DFT results

## Zr4Fe4Ge7 (I4/mmm), (100) surface
DFT-r2SCAN results
remark: on the Ge side of (100), with the saddle 0.78 eV below the gas
barrier to splitting gaseous H2O in r2SCAN: 0.00 eV

## AgHC₂O₂ (P2₁/c), (102̄) surface plane
the study of adsorption in HSE06+D4 (starting from r2SCAN+rVV10's structures) results
adsorption energy of CO by HSE06+D4: -0.53 eV

## OsSrO₃ (Pnma), neutral Va_{O} defect
DFT-r2SCAN results
change of the net moment by a vacancy: -0.08 μB

## V₄CrFe₃O₁₆ (P2/m)
r2SCAN+U results
shear modulus: 58 GPa
Young's modulus: 147 GPa